First-principles data

At the TASK level, hafnium tetrachloride in P2/c, No. 13 shows a computed E_g of 5.07 eV.